DFT results

[PBEsol] Ba2Pd2TeSeO12 in C2: transverse speed of sound in a polycrystal = 2.724 km/s, elastic Debye temperature = 371.4 K
[MACE-MPA-0 (machine-learned potential)] Sr2BiSbO2S3 in P-1, P-1 order with 80% unlike pairs: transverse speed of sound in a polycrystal = 1.643 km/s, elastic Debye temperature = 193.3 K
[PBEsol] LaGdNi4Ga2 in P-6m2, hexagonal: transverse speed of sound in a polycrystal = 2.150 km/s, elastic Debye temperature = 279.3 K
[r2SCAN] ordered Sr0.5Ca0.5O2 in C2, monoclinic: transverse speed of sound in a polycrystal = 3.206 km/s, elastic Debye temperature = 443.1 K
[PET-OMat-S (machine-learned potential)] Ti3NbMn4 in C2/m, monoclinic: transverse speed of sound in a polycrystal = 3.036 km/s, elastic Debye temperature = 425.1 K
[PET-OMat-S (machine-learned potential)] FeCu2Al4 in R3m, R3m order with 75% unlike pairs: transverse speed of sound in a polycrystal = 3.355 km/s, elastic Debye temperature = 462.3 K
[r2SCAN] MgTiCdGa in Pmmm, orthorhombic: transverse speed of sound in a polycrystal = 2.993 km/s, elastic Debye temperature = 379.0 K
[r2SCAN] AlGaS2Se in Cm, monoclinic: transverse speed of sound in a polycrystal = 2.611 km/s, elastic Debye temperature = 303.4 K
[PBEsol] Ga2Si2O7 in C2/m, monoclinic: transverse speed of sound in a polycrystal = 3.690 km/s, elastic Debye temperature = 565.8 K
[r2SCAN] Cs3KAg2P2 in Pm, monoclinic: transverse speed of sound in a polycrystal = 1.317 km/s, elastic Debye temperature = 136.3 K
[r2SCAN] ordered In0.5Sc0.5N in Pmc2_1, orthorhombic, on the lattice of InGaN2: transverse speed of sound in a polycrystal = 2.435 km/s, elastic Debye temperature = 346.8 K
[SevenNet-0 (machine-learned potential)] MgZnSn2As4 in Ama2: transverse speed of sound in a polycrystal = 1.724 km/s, elastic Debye temperature = 191.3 K
[PET-OMat-S (machine-learned potential)] CaLaGdCu6 in P6_3/mmc, hexagonal: transverse speed of sound in a polycrystal = 1.687 km/s, elastic Debye temperature = 209.2 K
[r2SCAN] HfPdMn in I4mm, tetragonal: transverse speed of sound in a polycrystal = 2.280 km/s, elastic Debye temperature = 295.4 K
[Stillinger-Weber (force field)] CdHgSSe in I-4m2, tetragonal: transverse speed of sound in a polycrystal = 2.054 km/s, elastic Debye temperature = 229.1 K
[PET-OMat-S (machine-learned potential)] BeCu2SnSe4 in Ama2, orthorhombic: transverse speed of sound in a polycrystal = 1.888 km/s, elastic Debye temperature = 224.6 K